Simulation summary

| Compound | Space group | Theory | ε_elec from r2SCAN |
|---|---|---|---|
| CsZnVO₄·H₂O | #1 | DFT-r2SCAN | 3.27 |
| InGaAl₂N₄ | #115 | DFT-r2SCAN | 5.22 |
| defect chalcopyrite HgGa₂Se₄ | - | DFT-r2SCAN | 7.60 |
| K₆Mg₃H₄F₈ | #119 | DFT-r2SCAN | 2.21 |
| Ga₃W₂Mo₂Se₁₁ | #5 | DFT-r2SCAN | 9.76 |
| MgGaAlO₄ | #74 | DFT-r2SCAN | 3.25 |
| RbAuH₃ | #139 | DFT-r2SCAN | 5.08 |
| Ca3PbS4 | I4/mmm | DFT-r2SCAN | 6.55 |